DFT results

| Formula | Functional | Remark | Interfacial work of separation [J m⁻²] |
|---|---|---|---|
| MoP$_2$(010) [Cmc2$_1$] on top of BaCu$_4$S$_3$(010) [Cmcm] | r2SCAN+rVV10 | this method failed a lab check: work of separation | 0.63 |